Relaxed structures from a DFT study of these cases:
- bulk polar (Pca21) Hf0.5Zr0.5O2; ordered alloy, stress-free
- bulk hcp Ru; stress-free
- a shorted capacitor of polar (Pca21) Hf0.5Zr0.5O2 (111) between Ru(0001) electrodes; 6 cation planes thick, ordered alloy, hcp Ru strained to fit the film, abrupt single-domain model

They can include metastable forms, forms that only their symmetry keeps from distorting, and reference structures, such as a clean host or a free molecule. Many lattices were held, and may come from another functional. Learned potentials proposed many of the starting structures, and made any amorphous part.

A periodic stack of film and electrode (10 Hf, 50 O, 42 Ru, 4 V and 10 Zr atoms), relaxed in r2SCAN+rVV10 with its third lattice vector free:
116
Lattice="-3.4862 6.227 0 -7.2698 0 0 0.4507 0.581 31.0278" pbc="T T T"
Hf -8.945 3.222 0.163
O -3.503 1.993 0.476
O -9.034 5.376 0.92
O -6.932 2.943 0.954
O -0.646 0.4 1.697
O -4.579 3.769 1.904
O -6.806 6.22 2.059
O -1.856 3.199 2.257
O -5.469 1.172 2.747
Hf -3.551 2.04 2.755
Zr -7.283 2.092 2.896
Zr -8.67 5.276 3.003
Hf -5.163 5.344 3.089
O -6.927 4.109 3.491
O -1.765 1.202 3.797
O -3.222 5.114 3.866
O -4.111 2.548 4.618
O -8.058 5.858 4.939
O -6.826 2.117 5.048
O -5.344 5.323 5.212
O -8.96 3.307 5.635
Hf -7.012 4.14 5.732
Zr -1.403 1.172 5.922
Zr -3.505 4.213 5.853
Hf -5.163 1.257 6.026
O -10.416 6.229 6.423
O -3.217 1.029 6.808
O -5.234 3.325 6.761
O -7.596 4.644 7.598
O -0.797 1.763 7.857
O -3.026 4.229 7.996
O -5.338 1.215 8.146
O -5.175 5.416 8.576
Hf -10.497 6.268 8.658
Zr -7 6.325 8.759
Zr -4.893 3.306 8.908
Hf -8.633 3.368 8.999
O -3.14 2.118 9.388
O -8.732 5.461 9.734
O -6.699 3.115 9.784
O -0.322 0.586 10.479
O -4.239 3.905 10.836
O -6.559 6.314 10.862
O -8.849 3.374 11.118
Hf -3.178 2.089 11.556
O -5.16 1.363 11.653
Zr -7.053 2.177 11.8
Zr -8.388 5.456 11.845
Hf -4.909 5.519 11.91
O -6.676 4.231 12.242
O -1.468 1.304 12.569
O -2.957 5.602 12.722
O -3.524 2.741 13.476
O -7.077 6.332 13.604
O -4.94 4.834 13.899
O -6.661 2.5 14.121
O -8.622 4.32 14.062
V -6.77 4.486 14.233
V -3.144 4.487 14.36
V -3.364 1.53 14.817
V -7.024 1.442 15.504
O -1.663 1.393 15.526
O -3.141 5.872 15.614
O -4.819 1.092 15.697
O -3.476 3.348 15.729
O -6.598 4.716 15.89
Ru -1.781 1.467 17.635
Ru -4.442 0.623 17.669
Ru -6.467 2.354 17.707
Ru -3.799 3.277 17.709
Ru -8.457 4.169 17.714
Ru -5.91 4.993 17.723
Ru -3.233 5.879 17.684
Ru -5.959 0.867 19.717
Ru -3.339 1.752 19.705
Ru -7.998 2.649 19.71
Ru -2.745 4.42 19.72
Ru -7.413 5.322 19.73
Ru -4.786 6.212 19.702
Ru -5.354 3.546 19.761
Ru -4.401 0.584 21.823
Ru -1.789 1.467 21.823
Ru -6.441 2.358 21.822
Ru -3.805 3.242 21.827
Ru -8.472 4.143 21.831
Ru -5.85 5.042 21.833
Ru -3.239 5.915 21.815
Ru -5.374 3.524 23.948
Ru -5.964 0.848 23.962
Ru -3.319 1.744 23.953
Ru -8.004 2.636 23.964
Ru -2.748 4.427 23.97
Ru -7.411 5.294 23.969
Ru -4.772 6.205 23.98
Ru -4.384 0.576 26.04
Ru -6.445 2.35 26.04
Ru -3.819 3.24 26.038
Ru -1.788 1.446 26.104
Ru -8.491 4.11 26.097
Ru -5.829 5.007 26.071
Ru -3.238 5.909 26.126
Ru -5.343 3.518 28.039
Ru -7.383 5.273 28.047
Ru -5.855 0.943 28.084
Ru -3.33 1.723 28.066
Ru -7.982 2.571 28.109
Ru -2.803 4.407 28.156
Ru -4.857 6.157 28.194
O -7.361 5.03 30.005
O -0.613 2.201 30.145
O -5.179 1.636 30.195
O -2.829 4.761 30.254
O -5.006 5.916 30.538
Zr -4.735 3.758 30.943
Hf -3.075 6.763 30.889
Zr -6.888 6.776 30.982

A periodic stack of film and electrode (10 Hf, 50 O, 42 Ru, 4 V and 10 Zr atoms), relaxed in r2SCAN+rVV10 with its third lattice vector free:
116
Lattice="-3.4862 6.227 0 -7.2698 0 0 1.2022 -1.3615 31.131" pbc="T T T"
V -8.62 3.468 0.045
V -7.202 6.091 0
V -3.586 5.632 0.115
V -5.158 3.175 0.213
O -4.324 1.682 0.675
O -6.911 3.01 0.887
O -8.892 5.422 0.853
O -0.45 0.256 1.703
O -1.879 3.086 1.961
O -3.273 0.017 2.089
O -4.637 3.699 2.068
Hf -3.555 2.024 2.702
Zr -7.274 2.094 2.815
O -5.505 1.115 2.937
Zr -8.698 5.291 2.944
Hf -5.18 5.348 3.08
O -7.007 4.091 3.459
O -1.687 1.229 3.75
O -3.197 4.985 3.863
O -4.041 2.455 4.641
O -8.086 5.786 4.962
O -6.831 2.124 5.056
O -5.358 5.311 5.163
O -8.96 3.261 5.71
Hf -7.027 4.122 5.709
Zr -3.497 4.179 5.807
Zr -1.406 1.158 5.895
Hf -5.16 1.223 5.97
O -6.962 -0.022 6.414
O -5.216 3.318 6.73
O -3.213 0.965 6.817
O -7.568 4.592 7.605
O -8.085 1.709 7.886
O -3.036 4.214 7.993
O -5.355 1.191 8.114
Hf -7.021 0.011 8.641
O -5.18 5.391 8.595
Zr -3.506 0.08 8.754
Zr -4.896 3.27 8.836
Hf -8.647 3.344 8.951
O -3.168 2.094 9.379
O -8.722 5.432 9.699
O -6.697 3.093 9.779
O -0.332 0.504 10.537
O -4.27 3.87 10.788
O -3.036 0.07 10.937
O -8.827 3.319 11.093
O -5.179 1.267 11.55
Hf -3.24 2.126 11.566
Zr -7.005 2.173 11.694
Zr -8.362 5.37 11.802
Hf -4.846 5.446 11.928
O -6.599 4.195 12.37
O -1.495 1.32 12.654
O -2.899 5.301 12.753
O -3.91 2.767 13.35
O -4.177 -0.235 13.75
O -6.582 2.162 13.855
O -5.021 5.474 14.123
O -8.621 3.495 14.421
Hf -6.718 4.235 14.536
Zr -1.06 1.274 14.745
Zr -3.23 4.249 14.679
Hf -4.878 1.342 14.764
O -6.522 0.105 15.345
O -2.958 1.629 15.443
O -5.034 3.361 15.487
Ru -5.909 0.367 17.404
Ru -1.16 -0.442 17.539
Ru -3.11 1.34 17.47
Ru -7.846 2.277 17.517
Ru -5.231 3.179 17.511
Ru -7.289 4.879 17.494
Ru -2.559 4.02 17.566
Ru -2.716 -0.165 19.541
Ru -7.353 0.746 19.541
Ru -4.751 1.615 19.492
Ru -2.112 2.504 19.565
Ru -6.788 3.421 19.565
Ru -4.145 4.292 19.564
Ru -8.801 5.192 19.563
Ru -1.156 -0.441 21.643
Ru -5.799 0.459 21.64
Ru -3.203 1.33 21.637
Ru -5.22 3.102 21.643
Ru -7.833 2.222 21.651
Ru -2.6 4.001 21.658
Ru -7.256 4.899 21.66
Ru -2.706 -0.167 23.781
Ru -0.084 0.733 23.788
Ru -4.747 1.609 23.791
Ru -2.114 2.507 23.78
Ru -6.786 3.392 23.785
Ru -4.157 4.28 23.778
Ru -8.819 5.172 23.79
Ru -1.142 -0.457 25.89
Ru -5.817 0.424 25.904
Ru -3.173 1.333 25.874
Ru -7.846 2.211 25.918
Ru -5.232 3.111 25.887
Ru -2.607 3.984 25.918
Ru -7.275 4.877 25.905
Ru -5.365 -1.078 27.947
Ru -2.672 -0.194 27.877
Ru -4.705 1.61 27.876
Ru -2.132 2.497 27.919
Ru -6.767 3.376 27.926
Ru -4.156 4.271 27.891
Ru -0.099 0.741 27.957
O -2.283 -0.596 29.747
O -4.398 1.545 29.766
O -5.65 -1.038 29.971
O -0.172 0.931 29.997
O -6.626 3.33 30.022
O -2.091 2.538 30.792
O -4.225 3.925 31.092
